[r2SCAN+rVV10] Pb-doped tetragonal (P42/nmc) Hf0.5Zr0.5O2 with Pb on 3.12% of cation sites and compensating vacancies on 1.56% of O sites, stress-free, one quasi-random Zr16Hf15PbO63 cell: effective coordination number of Pb = 5.7, average bond length of Pb = 2.397 angstrom, effective coordination number of Hf = 6.4, average bond length of Hf = 2.129 angstrom, effective coordination number of Zr = 6.5, average bond length of Zr = 2.148 angstrom
[r2SCAN+rVV10] charge-compensated Pb-doped HfO2, space group Pbcn (No. 60), 6.25% cation-site doping, 3.12% of O sites vacant, stress-free, one quasi-random Hf30Pb2O62 cell: effective coordination number of Pb = 5.0, average bond length of Pb = 2.390 angstrom, effective coordination number of Hf = 5.7, average bond length of Hf = 2.076 angstrom, effective coordination number of O = 2.8, average bond length of O = 2.081 angstrom
[r2SCAN+rVV10] 16-formula-unit anatase TiO2 cell containing 1 Pb_Ti and 1 oxygen vacancy (V_O), lowest arrangement found, stress-free, space group Pm (remark: not checked against measurements): effective coordination number of Pb = 4.1, largest deviation of Pb from its ideal lattice site = 0.98 angstrom, largest deviation of O from its ideal lattice site = 0.31 angstrom
[r2SCAN+rVV10] Pb-doped tetragonal (P42/nmc) ZrO2 with Pb on 6.25% of cation sites and compensating vacancies on 3.12% of O sites, stress-free, one quasi-random Zr30Pb2O62 cell: effective coordination number of Pb = 6.0, average bond length of Pb = 2.448 angstrom, effective coordination number of Zr = 6.7, average bond length of Zr = 2.150 angstrom, effective coordination number of O = 3.4, average bond length of O = 2.159 angstrom